An O atom (bonded to 3 In and 1 Ga; to 4 In without the defect; 1.91 Å from the defect) at an O vacancy (charge +2; the missing O was bonded to 1 In and 2 Ga; nearest metals In at 2.3 Å, Ga at 2.3 Å, Ga at 2.4 Å, In at 2.9 Å and In at 3.4 Å) in non-crystalline In–Ga–Zn oxide with [In]:[Ga]:[Zn] = 3:2:1 was studied in HSE06 on r2SCAN geometries (remark: such values missed their lab check; a learned potential made the glass; includes a lasting rearrangement of the glass), where its C_Q(¹⁷O) equals -2.57 MHz. An O atom (bonded to 2 Ga and 1 Zn; 1.66 Å from the defect) at interstitial H (charge -1; as a hydroxyl; nearest metals Ga at 2.4 Å, Ga at 2.4 Å, Ga at 2.7 Å, Zn at 2.8 Å and Ga at 3.1 Å) in amorphous Ga-Zn oxide (Ga:Zn = 2:1) was studied in LAK on r2SCAN geometries (remark: such values missed their lab check; a learned potential made the glass; metals trap two of the electrons; includes a lasting rearrangement of the glass; the sign means little, as η is near 1), where its C_Q(¹⁷O) equals 3.61 MHz. Within r²SCAN, an O atom (bonded to 2 In and 1 Ga; 3.20 Å from the defect) at interstitial H (charge -1; as a hydroxyl; nearest metals In at 2.6 Å, In at 2.6 Å, In at 2.8 Å, In at 2.9 Å and In at 3.3 Å) in amorphous In-Ga oxide (In:Ga = 2:1) (remark: such values missed their lab check; a learned potential made the glass; metals trap two of the electrons, and in HSE06 such forms are almost never as stable as charge +1) is found to have a C_Q(¹⁷O) of 5.88 MHz and an electric-field-gradient (EFG) asymmetry η of 0.49. An O atom (bonded to 2 In and 1 Ga; to 1 In and 2 Ga without the defect; 3.27 Å from the defect) at interstitial H (charge -1; as H on metal; nearest metals In at 1.8 Å, In at 3.0 Å, Ga at 3.1 Å, Ga at 3.2 Å and Ga at 3.2 Å) in non-crystalline In–Ga–Zn oxide with [In]:[Ga]:[Zn] = 1:4:1 was studied in LAK on r2SCAN geometries (remark: such values missed their lab check; a learned potential made the glass; usually not the lowest form at this charge; includes a lasting rearrangement of the glass), where its C_Q(¹⁷O) equals 3.68 MHz.